With PBEsol, we obtain for intermetallic YNi2Al2 in I4/mmm (remark: without LO-TO splitting) an ω_max(Γ) of 386 cm^-1.

With MACE-MPA-0 (machine-learned potential), we obtain for intermetallic ScTi4In5 in P4/mmm (remark: without LO-TO splitting) an ω_max(Γ) of 213 cm^-1.

With PBEsol, we obtain for MgScRhPt in F-43m (remark: without LO-TO splitting) an ω_max(Γ) of 303 cm^-1.

Calculations on the molybdenum indium oxide MoInO4 in Cmmm with PET-OMat-S (machine-learned potential) (remark: without LO-TO splitting) yield an ω_max(Γ) of 736 cm^-1.